{"compound": "Fe8Co4Ni3Pd intermetallic", "space_group": "No. 25", "method": "EAM (force field)", "remark": "doubtful: the cell and its end members may not have kept one structure", "mixing energy relative to Fe2CoNi and Fe2CoPd in the Pmma structure [meV atom⁻¹]": 10.96}